Calculated properties

crystal & case & functional & remark & desorption reaction energy [eV] \\
\hline
diamond (110) face with all other surface sites capped by H atoms & reaction CH3* → CH3(g) (desorption of a radical) at a surface C atom, adjacent C-H group, surface supercell of 1.07 nm² & r²SCAN+rVV10 & not checked against measurements & 2.69 \\